[TASK] BaRuIrAs₂(100) surface (I-4m2), 8.2 Å film: calculated energy gap = 0.00 eV
[DFT-r2SCAN] Co₂Pd(10-10) surface (P-62m), 7.8 Å film: work function = 4.45 eV
[DFT (LDA)] MgAgZn₂(100) surface (I-4m2), 6.1 Å film (remark: doubtful: the cell's symmetry or starting geometry may have kept it from a lower structure): work function = 4.22 eV
[r2SCAN+rVV10] RhCoP(100) surface (P4/nmm), 14.0 Å film: surface formation energy = 2.52 J m-2
[DFT-HSE06] SrMg₅O₆ (C2/m): ΔHf = -2.68 eV/atom
[DFT-HSE06] NaAgCdSe₂ (P3m1): calculated energy gap = 0.81 eV
[HISS+SOC] Pt₂B (P6₃/mmc): mean density of states in a window of roughly ±0.4 eV centred on EF = 0.379 states/eV per atom
[DFT-PBEsol] Sr₂Zn₃Ga₄Ge (P-4m2), neutral interstitial oxygen atom, 30-atom cell: mean density of states in a window of roughly ±0.4 eV centred on EF = 0.306 states/eV per atom